Simulation summary

HSE06+D3 predicts that C8H6O4S2W (P-1) (at 2 GPa) has a largest O–ligand distance in the first coordination shell of 1.148 Å and a volumetric strain of -13.24 %.

DFT-PBEsol gives K₄AuI₂Cl (No. 2) an enthalpy of formation of -1.29 eV per atom.

DFT-PBEsol predicts that Ca₃Mg₆Sb₂NAs₃ (No. 157) has an atomic volume of 23.7 Å³/atom.

PBEsol+D3 predicts that In₅P₂AsSb₂ (No. 119) has an atomic volume of 29.2 Å³/atom.

DFT-HSE06 gives Ni₄In (No. 74) a magnetic moment of 0.54 μ_B/atom.

DFT-r2SCAN predicts that In₄P₂BiSb (No. 6) (Pm order with 83% unlike pairs) has an energy relative to the ordered Pmm2 structure of 0.776 meV per atom.

DFT (LDA) predicts that C₁₀H₄Br₄N₂ (No. 9) (at 2 GPa) has an average electron effective mass of 2.53 m0.

DFT-HSE06 gives La5Cu4Al (P4/mmm) an atomic volume of 25.5 Å³/atom.

PET-OMAD-S (machine-learned potential) gives Pt₄CoCuAl₆ (No. 139) (+1% biaxial strain in the (001) plane, other dimensions held) a strain energy per atom of 2.896 meV per atom and a mean biaxial stress (tension positive) of 3.331 GPa.

WC gives Zn₄SSe₂Te (No. 25) (at 4 GPa) an atomic volume of 22.1 Å³/atom.

r2SCAN+D3(BJ) gives C₁₀H₂₄P₂O₄ (No. 12) (+2% uniaxial strain along [001]) a computed minimum direct energy gap of 3.803 eV.

DFT-PBEsol gives Fe₆In₂N (No. 123) an enthalpy of formation of 0.00 eV per atom.

optB86b-vdW gives Ta₂Se₅ (No. 59) (-3% biaxial strain in the (001) plane) a computed minimum direct energy gap of 0.463 eV.

rev-vdW-DF2 gives lutetium trichloride (No. 59) an atomic volume of 26.3 Å³/atom.

DFT-PBEsol predicts that SrMgPd₂Hg (No. 119) (on the lattice of SrMgPd2Zn) has a c33 of 155.6 GPa, a c44 of 22.19 GPa, a VRH Poisson's ratio of 0.401, an aggregate compressional wave velocity VP of 3.816 km s⁻¹, a transverse acoustic velocity vT in polycrystalline form of 1.552 km s⁻¹ and a Debye temperature from elastic wave velocities of 191.8 K.

DFT-PBEsol predicts that Ba2ZrS2Te2 (I4/mmm) has an enthalpy of formation of -1.77 eV per atom.

PBEsol+DMFT predicts that NbAu₂ (No. 191) (+3% biaxial strain in the (0001) plane) has a largest local d moment surviving at long times in the paramagnet of 0.125 μ_B, a largest instantaneous d-shell magnetic moment of 1.779 μ_B and a quasiparticle mass renormalization of 1.133.

DFT-PBEsol gives LaBiO₄ (No. 15) (-0.5% uniaxial strain along [010]) an atomic volume of 14.6 Å³/atom.

BEEF-vdW predicts that Cu2Au3Sn (Cmmm) has an enthalpy of formation of 0.00 eV per atom.

r2SCAN+D3(BJ) predicts that GeBr3 (R-3) has an atomic volume of 34.8 Å³/atom.

Stillinger-Weber (force field) predicts that Zn₈SSe₂Te₅ (No. 25) has a modulus of rigidity (Hill average) of 29.64 GPa, an E_VRH of 78.47 GPa, a VRH Poisson's ratio of 0.324, an aggregate compressional wave velocity VP of 4.582 km s⁻¹, a transverse acoustic velocity vT in polycrystalline form of 2.340 km s⁻¹ and a Debye temperature from elastic wave velocities of 263.8 K.

DFT-HSE06 gives In2Ga2BAs5 (Imm2) (Imm2 order with 20% unlike pairs) a computed band gap Eg of 0.63 eV.

r2SCAN+SOC gives Ba₂MnNbO₆ (No. 225) (remark: not the ground state) a computed band gap Eg of 0.00 eV.

DFT (LDA) predicts that Sc₂SbTe (No. 166) has a bulk modulus K of 75 GPa.